First-principles data

crystal; symmetry; case; functional; remark; result
MoReTe4; C2/m; under uniaxial strain of +2.4% in the [010] direction; DFT (PBEsol); -; DOS within ~0.4 eV of E_F 0.426 states/eV per atom
TaWMo2S8; Pmm2; +3.6% uniaxial strain along [100], other dimensions held; GFN1-xTB (tight binding); -; "DOS within ~0.4 eV of E_F 0.281 states/eV per atom; energy relative to the unstrained structure 10.54 meV atom⁻¹; uniaxial tensile stress (negative in compression) 5.080 GPa"
MnPtSe2; P-3m1; -; DFT (PBE); -; "DOS within ~0.4 eV of E_F 0.654 states/eV per atom; largest atomic spin magnetic moment 3.721 μB"
MnFeNi2; Pmmm; (010)-plane biaxial strain: +0.75%; DFT (PBEsol); -; "DOS within ~0.4 eV of E_F 0.952 states/eV per atom; largest atomic spin magnetic moment 2.887 μB; energy relative to the unstrained structure 0.873 meV atom⁻¹; average in-plane normal stress (+ tensile, − compressive) 1.765 GPa"
Ba2FeNbO6; P4/mmm; P4/mmm order with 67% unlike pairs; DFT (PBEsol); -; "DOS within ~0.4 eV of E_F 0.211 states/eV per atom; spin polarisation of the electronic states near the Fermi level -39.84 %; largest atomic spin magnetic moment 3.561 μB; E_rel (reference: P4/mmm ordering, 33% unlike pairs) 4.025 meV atom⁻¹"
ZnSnSe2; P4mm; -; rev-vdW-DF2; -; DOS within ~0.4 eV of E_F 0.288 states/eV per atom
HfZrMoN3; P3m1; -; optB88-vdW; -; DOS within ~0.4 eV of E_F 0.416 states/eV per atom
MgCdSn2O4; P3m1; at the lattice parameters of MgCdZn2O4; DFT (PBEsol); doubtful; DOS within ~0.4 eV of E_F 0.141 states/eV per atom
C14 HfFe2; -; -; DFT (PBE); -; "DOS within ~0.4 eV of E_F 0.810 states/eV per atom; spin polarisation of the electronic states near the Fermi level -5.56 %; largest atomic spin magnetic moment 1.811 μB"
Ta5Ge3; I4/mcm; -; DFT (PBE); -; DOS within ~0.4 eV of E_F 0.505 states/eV per atom
Cr5P4I4; P3m1; (0001)-plane biaxial strain: +3%; revPBE; -; "DOS within ~0.4 eV of E_F 0.298 states/eV per atom; spin polarisation of the electronic states near the Fermi level 47.08 %; largest atomic spin magnetic moment 2.889 μB"
Zr3Nb3C2N4; P4mm; (001)-plane biaxial strain: +3%, cell clamped out of plane; DFT (PBE); -; "DOS within ~0.4 eV of E_F 0.393 states/eV per atom; average in-plane normal stress (+ tensile, − compressive) 17.37 GPa"
Li4MnF7; F-43m; -; DFT (PBEsol); doubtful; "DOS within ~0.4 eV of E_F 0.221 states/eV per atom; spin polarisation of the electronic states near the Fermi level 100 %"
Ti2MoAlC2; P63mc; -; DFT (LDA); -; DOS within ~0.4 eV of E_F 0.353 states/eV per atom
In3Cu5O4; C2/m; -; DFT (PBEsol); doubtful: the average over energy may be far from the value at the Fermi level itself, and can even change the other way; DOS within ~0.4 eV of E_F 0.179 states/eV per atom
Ti5S8; C2/m; (001)-plane biaxial strain: +1.2%; DFT (PBE); -; "DOS within ~0.4 eV of E_F 0.605 states/eV per atom; energy relative to the unstrained structure 2.625 meV atom⁻¹; average in-plane normal stress (+ tensile, − compressive) 1.695 GPa"
VSi2C3; P3m1; -; DFT (PBEsol); doubtful: the average over energy may be far from the value at the Fermi level itself, and can even change the other way; DOS within ~0.4 eV of E_F 0.265 states/eV per atom
MoReS4; P-3m1; P = 6 GPa; PBE+D3(BJ); doubtful; DOS within ~0.4 eV of E_F 0.419 states/eV per atom
LaFe3Si2; P6/mmm; nonmagnetic calculation; DFT (r2SCAN); doubtful; DOS within ~0.4 eV of E_F 1.380 states/eV per atom
MgMn2S4; Fd-3m; -; DFT (LDA); -; "DOS within ~0.4 eV of E_F 0.681 states/eV per atom; spin polarisation of the electronic states near the Fermi level -87.40 %; largest atomic spin magnetic moment 1.969 μB"
Ni5Cu3Al4; P3m1; -; DFT (PBE); -; DOS within ~0.4 eV of E_F 0.496 states/eV per atom
Li2FeS3; C2/m; -; DFT (PBEsol); -; "DOS within ~0.4 eV of E_F 0.538 states/eV per atom; spin polarisation of the electronic states near the Fermi level -67.98 %; largest atomic spin magnetic moment 1.638 μB"
HfNbO4; P21/c; -; DFT (PBE); doubtful; DOS within ~0.4 eV of E_F 0.530 states/eV per atom
Zr2CO; P4/mmm; -; DFT (LDA); -; "DOS within ~0.4 eV of E_F 0.341 states/eV per atom; total energy with respect to the R-3m-ordered phase 77.82 meV atom⁻¹"
ordered Co2Si0.75Ge0.25; Pm; moments aligned ferromagnetically; DFT (LDA); -; "DOS within ~0.4 eV of E_F 1.055 states/eV per atom; spin polarisation of the electronic states near the Fermi level -10.69 %; largest atomic spin magnetic moment 0.374 μB"
IrS2; Pa-3; -; WC; -; DOS within ~0.4 eV of E_F 0.657 states/eV per atom
NbWMo2Se8; Imm2; (010)-plane biaxial strain: +0.75%; GFN1-xTB (tight binding); -; DOS within ~0.4 eV of E_F 0.328 states/eV per atom
TaMo2N3; P-3m1; (10-10)-plane biaxial strain: -1.5%; DFT (r2SCAN); -; DOS within ~0.4 eV of E_F 0.393 states/eV per atom
Ir3Ge7; Im-3m; +1% uniaxial strain along [001], other dimensions held; DFT (PBEsol); -; "DOS within ~0.4 eV of E_F 0.214 states/eV per atom; energy relative to the unstrained structure 1.263 meV atom⁻¹; uniaxial tensile stress (negative in compression) 2.784 GPa"
Si4Ge2CSn; P3m1; P3m1 configuration, 8% heteroatomic pairs; GFN1-xTB (tight binding); -; "DOS within ~0.4 eV of E_F 0.207 states/eV per atom; E_rel (reference: P3m1 ordering, 31% unlike pairs) -104.9 meV atom⁻¹"
NbRu2IrO8; Imm2; -; r2SCAN+D3(BJ)-ATM; -; DOS within ~0.4 eV of E_F 0.460 states/eV per atom
Zr3Ti3CrN7; Cm; -; DFT (PBE); -; "DOS within ~0.4 eV of E_F 0.406 states/eV per atom; spin polarisation of the electronic states near the Fermi level -1.56 %; largest atomic spin magnetic moment 2.510 μB"